Computed values

| Formula | Case | Theory | Remark | per-molecule reaction energy ΔEr (from the uncoated surface and gaseous reactant, ΔEr < 0 favorable) [eV] |
|---|---|---|---|---|
| bare Ir(111) | ordered monolayer of the carboxylic acid C12H24O2 (R-COOH → RCOO* + ½ H2, R = undecyl), 3.93 molecules per nm², 1 per cell | BEEF-vdW on rev-vdW-DF2 geometries | not checked against measurements; a thicker slab probably binds a little more strongly | -1.08 |